First-principles data

Ge$_2$ScSbTe$_5$ (space group No. 8) / rSCAN / reciprocal of the direction-averaged inverse hole effective mass 0.189 m₀
SiGe (space group No. 156) / WC / computed minimum vertical band gap 0.733 eV
Ge$_3$Si$_7$ (space group No. 8) / LDA / bulk modulus B$_0$ 90 GPa
Na3Cl2F (space group I4/mmm), on the lattice of Ag3Cl2F / revPBE / computed band-gap energy 5.42 eV
B2 MgSc, uniaxial [110] strain of +2% / LDA / lowest optical phonon frequency at Γ (imaginary shown as negative) 271.6 1/cm
RhAl3 (space group Pm-3m) / PBEsol / mass density 5.341 g/cm³ / average nearest-neighbor distance 2.724 Å / a-axis lattice constant 3.852 Å / Rh-site bond length averaged over the 12 nearest neighbours 2.724 Å
B1 PbTe / vdW-DF-cx / G$_H$ 26.58 GPa / Young's modulus (Voigt–Reuss–Hill average) 66.27 GPa / Poisson's ratio (Voigt–Reuss–Hill average) 0.247; vs expt.: shear modulus = 21.1 GPa (300 K, from measured sound speeds, ultrasonic pulse-echo), Young's modulus = 56 GPa (cubic, 293 K, polycrystal average from single-crystal data), Poisson's ratio = 0.26
magnesium mercury oxide (MgHgO$_{10}$) (space group No. 12) / PBE+D3(BJ) / mass density 4.035 g/cm³ / average nearest-neighbor distance 1.519 Å / a-axis lattice constant 7.565 Å / unit-cell edge length b 6.599 Å / lattice constant c 7.125 Å / β (conventional cell) 117.1 degrees
nickel sulfide (NiS) (space group No. 225), +4.5% axial strain along [111] at fixed cross-section / PET-OMat-S (machine-learned potential) / strain energy per atom 11.36 meV/atom / applied uniaxial stress (σ > 0 for tension) 6.234 GPa
Zn$_2$STe (space group No. 160), uniaxial [0001] strain of +1.5% / PBEsol / lowest optical phonon frequency at Γ (imaginary shown as negative) 44.10 1/cm
SrCu$_2$B$_2$O$_6$ (space group No. 140) / PBE (remark: not the ground state; doubtful) / magnetic moment per atom 0.09 μ_B/atom
europium zinc chloride (EuZnCl$_4$) (space group No. 52) / PBE+U / enthalpy of formation -2.22 eV per atom
zirconium nickel silicide (Zr$_7$NiSi$_8$) (space group No. 6) / r2SCAN / enthalpy of formation -0.79 eV per atom
GeBiSb$_3$Se$_7$ (space group No. 156) / rev-vdW-DF2 / average volume per atom 26.7 Å³ per atom
Al$_4$PSb$_2$As (space group No. 25) / r2SCAN / average volume per atom 25.4 Å³ per atom
CoNi$_3$SiGe$_3$ (space group No. 6), shear strain of +2.25% between the [100] and [010] directions / MACE-MPA-0 (machine-learned potential) / strain energy per atom 2.203 meV/atom / shear stress σ$_s$ 2.384 GPa